Calculated properties

WC predicts that Ti6C (space group Cmmm) has a mean density of states in a window of roughly ±0.2 eV centred on EF of 0.815 states/eV per atom. PET-MAD-S 1.6 (machine-learned potential) gives N2SiZn (space group R3m) (remark: without LO-TO splitting) an ω_max(Γ) of 1013 cm⁻¹. rVV10 gives S2Se3Sn3Te (space group P1) a lowest zone-center optical phonon frequency (negative if imaginary) of 53.01 cm⁻¹. r²SCAN+D3(BJ) gives Cl6InP (space group P312) a D_calc of 2.938 g cm⁻³, an average nearest-neighbor distance ⟨dNN⟩ of 2.442 angstrom, a unit cell dimension a of 6.252 angstrom, a unit-cell edge length c of 5.986 angstrom and an average nearest-neighbor distance at the 6-coordinate P site of 2.431 angstrom. PBEsol predicts that As3Ga6N2P (space group P3m1) has a formation enthalpy of -0.15 eV atom⁻¹. PBEsol predicts that Hf2Mo2V (space group R-3m) has a bulk elastic modulus of 162 GPa. r²SCAN gives Rb2In2PbSn (space group P4mm) (remark: without LO-TO splitting) an ω_max(Γ) of 136 cm⁻¹. HSE06 gives In2MgO6Ti (space group R3) a theoretical direct band gap of 4.433 eV. TASK predicts that Cs3S2Se2Ta (space group Fmm2) (biaxially strained by -1% in the (001) plane) has a theoretical bandgap of 3.66 eV. GFN1-xTB (tight binding) gives Rh (space group P63/mmc) (biaxially strained by -2% in the (0001) plane) an energy relative to the unstrained structure of 10.79 meV atom⁻¹ and a mean in-plane stress σ∥ (positive = tensile) of -7.176 GPa. AM05 gives WRh2 (space group Cmcm) a mean density of states in a window of roughly ±0.2 eV centred on EF of 0.642 states/eV per atom. PBEsol predicts that CuIO6Sr (space group P312) (-0.75% [1-100] uniaxial strain) has a lowest zone-center optical phonon frequency (negative if imaginary) of 119.8 cm⁻¹.